MACE-MPA-0 (machine-learned potential) run on rock-salt CaSe (Fm-3m), strained +3.38% in shear between [001] and [110] finished: energy relative to the unstrained cell = 2.681 meV/atom, shear stress = 0.952 GPa
LDA run on SrTi2ZrO6 (P4/mmm) (remark: doubtful: it includes the strain energy of another functional's geometry) finished: formation energy = -3.16 eV/atom